Computed values

Calculations on BiGaO3 (Cmcm, orthorhombic) with DFT-r2SCAN yield a formation energy of -1.58 eV per atom. Calculations on Re3Ge (Pm-3n, cubic) with DFT-r2SCAN yield a formation energy of 0.51 eV per atom. With DFT-HSE06, we obtain for NaBaTaReO6 (F-43m, cubic) a formation energy of -2.43 eV per atom. With r2SCAN+rVV10, we obtain for Cu2MgSnS4 (I-42m) a formation energy of -0.73 eV per atom. With DFT-r2SCAN, we obtain for BaNi3Se4 (P2, monoclinic) a formation energy of -0.74 eV per atom. Calculations on MgNpRuO6 (P4_2nm, tetragonal) with DFT-r2SCAN yield a formation energy of -2.39 eV per atom. Calculations on TaAs2 (tantalum diarsenide) (P2_1/c, monoclinic) with DFT-r2SCAN yield a formation energy of -0.10 eV per atom. Calculations on W4Si3 (P4/nmm) with DFT-r2SCAN yield a formation energy of -0.20 eV per atom. With DFT-r2SCAN, we obtain for Ta2ON2 (Imm2) a formation energy of -1.79 eV per atom. Calculations on Cu2BeO4 (Fd-3m, cubic) with DFT-r2SCAN yield a formation energy of -1.19 eV per atom. Calculations on PbPd2TiO5 (Cmmm) with DFT-r2SCAN yield a formation energy of -1.62 eV per atom. With DFT-r2SCAN, we obtain for Ta7C (C2/m, monoclinic) a formation energy of -0.19 eV per atom. With DFT-r2SCAN, we obtain for NiCo3Te8 (P-3m1, trigonal) a formation energy of -0.18 eV per atom. Calculations on RuAu3P3 (P1, triclinic) with r2SCAN+rVV10 yield a formation energy of -0.27 eV per atom. Calculations on YCu5S4 (P2/c, monoclinic) with r2SCAN+rVV10 yield a formation energy of -0.76 eV per atom. Calculations on Cs3RbAu4 (Pm-3m, cubic) with DFT-r2SCAN yield a formation energy of -0.30 eV per atom. With r2SCAN+U, we obtain for Rh2WO6 (P4_2/mnm, tetragonal) a formation energy of -1.53 eV per atom. Calculations on Ti2GeO5 (P2_1/c, monoclinic) with r2SCAN+U+rVV10 yield a formation energy of -2.81 eV per atom. With r2SCAN+rVV10, we obtain for BaTi(BO3)2 (R-3m) a formation energy of -3.09 eV per atom. Calculations on YCu3O6 (P21/c) with DFT-r2SCAN yield a formation energy of -1.48 eV per atom. Calculations on AuSbO2 (Ama2, orthorhombic) with r2SCAN+rVV10 yield a formation energy of -0.76 eV per atom. Calculations on AuSbF2 (C2, monoclinic) with r2SCAN+rVV10 yield a formation energy of -1.64 eV per atom. With r2SCANh, we obtain for Ruddlesden-Popper Ba2ZrO4 (I4/mmm, tetragonal) a formation energy of -3.40 eV per atom. With DFT-r2SCAN, we obtain for Li2V3AlC28S8 (R-3) a formation energy of -0.36 eV per atom.